## α-cristobalite SiO<sub>2</sub>(101) surface with 4.9 single silanol groups per nm², band of the torsion of OH bonded to Hf (one mode per cell) at the reacting site after the step Hf-O-H* + TiCl4 → Hf-O-TiCl3* + HCl (earlier: HfCl4 binds at O-H and loses Cl as HCl, then H2O replaces the grafted group's Cl with OH, releasing HCl (three times)), slab model with a cell area of 1.6 nm²
r²SCAN+rVV10 results
remark: such values missed their lab check in r2SCAN+rVV10; the product may have lower forms; less sure, as it couples to atoms that were held
vibrational frequency in the harmonic approximation: 333 1/cm